{"compound": "orthorhombic AlF5Tl2", "space_group": "Cmcm, No. 63", "system": "Pb dopant on a Tl site (Pb_Tl), 1 of 8 replaced", "method": "RS-DDH", "computed widest gap near the Fermi level [eV]": 3.481, "computed gap between filled and empty levels [eV]": 2.775, "net spin moment of the cell [μB]": 1, "largest spin moment on one atom [μB]": 0.189}
{"compound": "monoclinic Cs2Po2Zn", "space_group": "C2/c, No. 15", "system": "Ba dopant on a Cs site (Ba_Cs), 1 of 12 replaced", "method": "hybrid DFT (HSE06)", "computed widest gap near the Fermi level [eV]": 1.727, "computed gap between filled and empty levels [eV]": 0.000}